Crystal & Symmetry & Functional & Formation enthalpy [eV atom⁻¹] \\
\hline
TiPdAl & P63/mmc & MACE-MPA-0 (machine-learned potential) & -0.68 \\
CuPbBi & F-43m & PET-OMat-S (machine-learned potential) & 0.09 \\
FeCo$_{5}$Al$_{3}$Si$_{3}$ & #44 & MACE-MPA-0 (machine-learned potential) & -0.58 \\
NiAlP & #216 & r²SCAN & -0.56 \\